crystal	space group	case	theory	remark	¹¹B isotropic HFCC [MHz]	b(¹¹B) (A∥ = a + 2b) [MHz]
h-BN	#194	complex formed by an Al substitutional on B and an Al substitutional on B, at the measured lattice, charge +1, spin 1/2, about C2 symmetry, nucleus: B with 3 N at 1.42 to 1.47 Å, 2.88 Å from the atom with the most spin, mean of 2 alike	r2SCAN on HSE06 geometries	in a test radical the isotropic part was over 25% off the all-electron value	-5.40	0.63